Calculated properties

At the DFT-r2SCAN level, the (10-11) surface of NaYbS2 [R-3m] (ending in half a plane of Na over S) shows a surface energy σ of 0.76 J/m².
According to DFT-r2SCAN, the (100) surface of RbCuO2 [Cmcm] (ending in RbCuO2 over RbCuO2) has a surface energy σ of 0.27 J/m².
According to r2SCAN+rVV10, Ruddlesden–Popper Hf$_2$Ba$_3$S$_7$ (001) [I4/mmm] (terminated by S over Ba) has a surface energy σ of 0.47 J/m².
According to DFT-r2SCAN, In$_3$Rh$_4$Sc (001) [I4/mmm] (terminated by a half-occupied layer of In over 2 Rh) has a surface energy σ of 1.68 J/m².
According to DFT-r2SCAN, the (20-1) surface of TiV2Se4 [C2/m] (ending in Se over VSe) has a surface energy σ of 0.29 J/m².
According to DFT-r2SCAN, Co$_2$CaGe$_2$ (001) [I4/mmm] (terminated by a half-occupied layer of Ca over Ge) has a surface energy σ of 1.20 J/m².
According to DFT-r2SCAN, Zr$_5$Sb$_3$P (0001) [P6$_3$/mcm] (terminated by a half-occupied layer of Zr$_2$P over Zr$_3$Sb$_3$) has a surface energy σ of 1.24 J/m².
At the DFT-r2SCAN level, RhScLa$_2$O$_6$ (001) [P2$_1$/c] (terminated by a half-occupied layer of La$_2$O$_2$ over 2 O) shows a surface energy σ of 2.11 J/m².
At the DFT-r2SCAN level, the (11-20) surface of Mg3IrO6 [R-3] (ending in half a plane of Mg over O) shows a surface energy σ of 1.23 J/m².
According to r2SCAN+rVV10, BaTe$_2$ (210) [Pnma] (terminated by Ba over 2 Te) has a surface energy σ of 0.52 J/m².
At the DFT-r2SCAN level, Cr$_2$CaP$_2$ (001) [I4/mmm] (terminated by a half-occupied layer of Ca over P) shows a surface energy σ of 0.85 J/m².
At the DFT-r2SCAN level, GaRhFeTi (110) [F$\bar{4}$3m] (terminated by GaRhFeTi over GaRhFeTi) shows a surface energy σ of 2.14 J/m².
At the DFT-r2SCAN level, FeTaP (001) [Pnma] (terminated by Fe over P) shows a surface energy σ of 2.77 J/m².
According to DFT-r2SCAN, Ga$_2$Ba$_2$SiO$_7$ (001) [P2$_1$] (terminated by BaO over GaO) has a surface energy σ of 1.23 J/m².
At the DFT-r2SCAN level, AuO (100) [C2/c] (terminated by a half-occupied layer of Au over O) shows a surface energy σ of 1.34 J/m².
According to DFT-r2SCAN, Pt$_2$Ba$_3$O$_7$ (010) [Cc] (terminated by 3 O over Ba$_3$Pt$_3$O$_2$) has a surface energy σ of 0.76 J/m².